First-principles data

With r²SCAN+U, we obtain for a CoNaCs2F6(1 0 0) slab (C2/m, No. 12) (outermost layer Cs, subsurface F) a local magnetic moment of the topmost Co atoms of 3.15 μB. Calculations on a CeB2O4Cl(0 1 0) slab (P-1, No. 2) (outermost layer Cl, subsurface Ce, O and O) with r²SCAN+U yield a local magnetic moment of the topmost Ce atoms of 0.92 μB. With r2SCAN, we obtain for an Ag2P2O7(1 1 -1) slab (C2/m, No. 12) (outermost layer O, subsurface O) a local magnetic moment of the topmost Ag atoms of 0.08 μB. Calculations on a Mo2NCl7(1 0 -1) slab (P-1, No. 2) (outermost layer a half layer of N, subsurface 2 Cl, 2 Cl, MoCl2, Mo, 2 Cl, Mo, MoCl2, 2 Cl, 2 Cl, 2 N, 2 Cl, 2 Cl, MoCl2 and Mo) with r²SCAN+U+rVV10 yield a local magnetic moment of the topmost N atoms of 0.00 μB and a local magnetic moment of the topmost Mo atoms of 1.30 μB. With r2SCAN, we obtain for a CoFe3(1 1 0) slab (Cmcm, No. 63) (outermost layer 2 Fe, subsurface FeCo) a local magnetic moment of the topmost Fe atoms of 3.04 μB and a local magnetic moment of the topmost Co atoms of 1.94 μB. With r2SCAN, we obtain for an Al3Zr5(1 0 0) slab (I4/mcm, No. 140) (outermost layer Zr, subsurface Al) a local magnetic moment of the topmost Zr atoms of 0.10 μB. Calculations on a Ga2Ce(10-11) slab (P6/mmm, No. 191) (outermost layer Ga, subsurface Ce) with r2SCAN yield a local magnetic moment of the topmost Ce atoms of 1.00 μB. Calculations on a Ti5TlSe8(2 0 -1) slab (C2/m, No. 12) (outermost layer a half layer of Tl, subsurface Se) with r2SCAN yield a local magnetic moment of the topmost Ti atoms of 0.38 μB. Calculations on a MoCoTeO6(0 1 3) slab (P21212, No. 18) (outermost layer a half layer of O, subsurface a half layer of Te, O (out of CoO2), a half layer of O, Mo, O, O, a half layer of O, CoO (out of CoO2), a half layer of Te, CoO2, a half layer of O and Mo) with r²SCAN+U+rVV10 yield a local magnetic moment of the topmost Co atoms of 2.54 μB. With r²SCAN+U, we obtain for a UCoBa2O6(1 1 0) slab (Fm-3m, No. 225) (outermost layer a half layer of O, subsurface Ba2CoUO2) a local magnetic moment of the topmost Co atoms of 2.44 μB. With r²SCAN+U, we obtain for a Mn2Y2O7(2 1 1) slab (Fd-3m, No. 227) (outermost layer a half layer of YMn, subsurface 2 O) a local magnetic moment of the topmost Mn atoms of 2.44 μB. Calculations on an In2RhGd(1 0 0) slab (Cmcm, No. 63) (outermost layer In2RhGd, subsurface In2RhGd) with r2SCAN yield a local magnetic moment of the topmost Gd atoms of 7.08 μB. Calculations on a CrScO4(1 0 0) slab (I41/amd, No. 141) (outermost layer O, subsurface ScCrO2) with r2SCAN yield a local magnetic moment of the topmost Cr atoms of 0.63 μB. Calculations on a CuCo3N(1 1 1) slab (Pm-3m, No. 221) (outermost layer a half layer of N, subsurface Co3Cu) with r2SCAN yield a local magnetic moment of the topmost Co atoms of 1.68 μB. Calculations on a Mn3SiO4F2(0 1 0) slab (Pnma, No. 62) (outermost layer Mn, subsurface F) with r²SCAN+U yield a local magnetic moment of the topmost Mn atoms of 3.95 μB. Calculations on a PtMn3(1 1 2) slab (I4/mmm, No. 139) (outermost layer PtMn3, subsurface PtMn3) with r2SCAN yield a local magnetic moment of the topmost Mn atoms of 4.11 μB. Calculations on the (2-1-12) surface of NiCoAsO6 (P-31c) (ending in half a plane of NiO2 over 2 O) with r2SCAN yield a local magnetic moment of the topmost Ni atoms of 1.70 μB and a local magnetic moment of the topmost Co atoms of 1.90 μB. Calculations on the (111) surface of CeSb2 (Cmce) (ending in Sb over Sb and Sb) with r²SCAN+rVV10 yield a local magnetic moment of the topmost Ce atoms of 0.99 μB. Calculations on the (001) surface of BaCaCoN2 (C2/m) (ending in Ba over N) with r2SCAN (remark: The ionisation energy lies outside the usual range, so it may be wrong) yield a local magnetic moment of the topmost Co atoms of 1.70 μB. Calculations on a C15 Co2Y(1 1 0) slab (outermost layer a half layer of Co, subsurface YCo) with r2SCAN yield a local magnetic moment of the topmost Co atoms of 1.92 μB and a local magnetic moment of the topmost Y atoms of 0.23 μB. With r2SCAN, we obtain for a MgLaGe(1 0 0) slab (P4/nmm, No. 129) (outermost layer a half layer of MgLaGe, subsurface MgLaGe) a local magnetic moment of the topmost La atoms of 0.26 μB. Calculations on a RuRhS4(0 0 1) slab (P21/c, No. 14) (outermost layer 2 S, subsurface RhRu) with r2SCAN yield a local magnetic moment of the topmost Rh atoms of 0.23 μB. With r2SCAN, we obtain for the (100) surface of Nb2VO6 (P42/mnm) (ending in 3 O over Nb2V) a local magnetic moment of the topmost V atoms of 1.78 μB. With r²SCAN+rVV10, we obtain for a MnTe2S6(1 0 0) slab (C2/m, No. 12) (outermost layer S, subsurface Te) a local magnetic moment of the topmost Mn atoms of 2.90 μB.